DFT-PBE predicts that ordered GaP0.5As0.25Sb0.25 (Pmm2) (+2% biaxial strain in the (100) plane, other dimensions held) has a strain energy of 7.860 meV/atom and a mean biaxial stress (tension positive) of 2.666 GPa.

DFT (LDA) predicts that ordered Si0.5Ge0.5 (P3m1) has a computed energy gap of 0.41 eV. Measurements on Si0.5Ge0.5 (alloy, amorphous) find an optical gap of 1.45 eV (film, hydrogenated a-Si,Ge:H, about 50 at.% Ge, glow discharge, Tauc plot).

PET-OMat-S (machine-learned potential) predicts that Li2MgMn3O8 (R-3m) has a mean atomic volume of 10.3 Å3/atom.

optB88-vdW gives PbZrO3 (Pm-3m) (on the lattice of PbTiO3) an electron effective mass m* of 0.26 m0.

DFT (r2SCAN) predicts that Zr2VN (P63/mmc) has a magnetic moment per atom of 0.46 μB/atom.

DFT-PBEsol predicts that ordered InP0.5As0.5 (Ama2) has an energy relative to the ordered I-42d structure of 2.214 meV/atom.

DFT-PBE predicts that Ba2SbTaO6 (P4/mmm) has a near-Fermi-level density of states (DOS, window half-width ≈ 0.2 eV) of 0.106 states/eV per atom.

PBEsol+SOC gives SnCdS2 (P4/mmm) (+1% uniaxial strain along [100]) a near-Fermi-level density of states (DOS, window half-width ≈ 0.2 eV) of 0.193 states/eV per atom and a mean carrier speed at the Fermi energy of 6.431 10⁵ m/s.